Computed values

Task: estimate the r2SCAN result for Ca2Ge [Pnma].
Answer: Ca RMS displacement per axis at 0 K 0.057 Å and Ge RMS displacement per axis at 0 K 0.047 Å

Task: estimate the r2SCAN result for Sm2SCl4 [C2/c].
Answer: Sm RMS displacement per axis at 0 K 0.037 Å, S RMS displacement per axis at 0 K 0.050 Å and Cl RMS displacement per axis at 0 K 0.059 Å